formula; symmetry; functional; first-neighbor distance r(C–H) [Å]; first-neighbor distance r(C–N) [Å]; nearest-neighbour C–C distance [Å]; first-neighbor distance r(C–O) [Å]; first-neighbor distance r(O–N) [Å]
C15H17NO3; P21; r²SCAN+rVV10; 1.08; 1.27; 1.39; 1.40; 1.43